When a TlNiGaF6(11-20) slab (P312) (5.2 Å film) is calculated with r2SCAN+rVV10, the ionisation energy is 6.26 eV.
When Ce2Ni2Al3Si5 (Cm) is calculated with r2SCAN (remark: doubtful: the average over energy may be far from the value at the Fermi level itself, and can even change the other way), the density of states within about 0.4 eV of the Fermi energy is 0.813 states/eV per atom.